Computed values

r2SCAN meta-GGA gives interstitial H in amorphous In-Ga-Zn oxide (In:Ga:Zn = 1:1:4) (charge +1, as a hydroxyl whose O is bonded to Ga at 1.88 Å, Zn at 2.05 Å, Zn at 2.24 Å, with the next O 1.62 Å from H) (remark: a learned potential made the glass; this method's wavenumbers just missed their lab check) a harmonic O-H stretch wavenumber of 2859 cm-1, a O-H bond length of 1.010 Å and a Bader charge of H of 0.63 e.